DFT results

According to HSE06, monoclinic O<sub>6</sub>SbScSr<sub>2</sub> has a computed E<sub>gap</sub> of 5.71 eV.
At the PBE0 level, PbSi2O6 in P-31m shows a computed E<sub>gap</sub> of 3.60 eV.